DFT-PBEsol predicts that Zr2Au2In [P4/mbm] (on the lattice of Zr2Ni2In) has a mean distance to the nearest neighbour of 2.631 Å and a mean distance from the Au site to its 9 nearest neighbours of 2.697 Å.
DFT-PBEsol gives a freestanding sheet of Re2Se3S (-1.5% biaxial strain in its plane) a mean distance to the nearest neighbour of 2.417 Å, a height between the outermost atoms of 3.642 Å, a shortest distance from Se to its first shell of neighbours of 2.427 Å and a longest distance from Se to its first shell of neighbours of 2.597 Å.
DFT-PBEsol gives sodium lithium bismuth oxide (NaLiBi2O6) [R3] (on the lattice of NaLiNb2O6) a mean distance to the nearest neighbour of 2.032 Å and a mean distance from the Bi site to its 6 nearest neighbours of 2.089 Å.
DFT-PBE predicts that zinc-blende AlP [F-43m] (+3.6% uniaxial strain along [110], other dimensions held) has a mean distance to the nearest neighbour of 2.399 Å, a shortest distance from Al to its first shell of neighbours of 2.399 Å and a longest distance from Al to its first shell of neighbours of 2.428 Å.